Simulation summary

Calculations on the reaction O-H* + Mo(MeCp)(CO)2(NO) → O-Mo(CO)2(NO)* + MeCpH (Mo(MeCp)(CO)2(NO) = dicarbonyl(methylcyclopentadienyl)(nitrosyl)molybdenum) on methylated amorphous SiO2 with 2.8 × 10¹⁴ Si-CH3/cm² and 1.4 × 10¹⁴ OH/cm² (SiOCH model) (1.45 nm² supercell, gas pressure 10 Pa) with transition-state theory on HSE06-D3(BJ)//r²SCAN+rVV10 (remark: not checked against measurements; one patch of a glass that a learned potential made; the slab may have a lower form) yield an Arrhenius activation energy for product desorption into the gas phase at 250 °C of 0.98 eV and a log10 of the rate coefficient for desorption of the gaseous product in s⁻¹ at 250 °C of 9.1.
Calculations on the dissociation of adsorbed CH3CNCH3 into adsorbed CH3CNCH2 and H on the Al/Rh-terminated RhAl(110) surface with rev-vdW-DF2 yield a d(C–H) at the transition state for the bond being cleaved of 1.60 Å, a magnitude of the imaginary frequency at the transition state in the rigid-slab approximation of 836 cm^-1, a Bader charge on the adsorbate in the transition state (net) of -1.15 e and a zero-point energy contribution to the forward activation barrier of -0.15 eV.